| crystal | symmetry | method | remark | electron effective mass m* [m_e] |
|---|---|---|---|---|
| LaYAl2O6 | R32 | WC | - | 1.23 |
| S4 Se2 W3 | Cm | GGA-PBE | - | 0.64 |
| C3 Ge1 N8 Sn2 | Pm | DFT-LDA | - | 0.37 |
| Pb5 Se4 Te1 | C2/m | GGA-PBE | doubtful | 0.12 |
| S1 Se1 W1 | R3m | PBE+D3(BJ) | - | 0.52 |
| La4Hf3TiO14 | R-3m | GGA-PBE | - | 2.06 |
| O14 Sn1 Ti3 Y4 | R-3m | GGA-PBEsol | - | 1.51 |
| Hg3Zn3Se3Te2S | P31m | r2SCAN+D3(BJ) | - | 0.05 |